DFT results

formula  symmetry  functional  result
dicobalt germanide (Co2Ge)  Pnma  DFT-PBEsol  ΔEf -0.21 eV/atom
Fe4Pd5  I4/mmm  DFT-r2SCAN  total magnetic moment per atom 1.60 Bohr magnetons per atom